Computed values

| Compound | Space group | Method | Minimum optical phonon frequency ω_min at the Γ point (imaginary modes negative) [1/cm] |
|---|---|---|---|
| NbV4Pt5 | P4/mmm | DFT (PBEsol) | 53.14 |
| CaNi4Si2 | #140 | PET-OMat-S (machine-learned potential) | -34.34 |
| Nb4GaGe | #124 | PET-OMAD-S (machine-learned potential) | 100.3 |
| LaCu2InO4 | #164 | MACE-MPA-0 (machine-learned potential) | 36.96 |